monoclinic YbBeF4 in P21/c was studied in HSE06, where its calculated VBM–CBM gap equals 3.2 eV.
Within r2SCAN+U, trigonal AcAlPuO6 in P312 is found to have an average volume per atom of 14 Å3/atom.
Within r2SCAN, tetragonal Nb5W3 in P4/mmm is found to have an interband ε_2 at 3 eV of 20 and an interband ε_2 at 5 eV of 26.
Within r2SCAN, Mn4CoZnN2 in P-6m2 is found to have a N 2p orbital occupancy per atom of 4.4 and an E_F-referenced center of mass of the occupied N 2p partial DOS of -5.72 eV.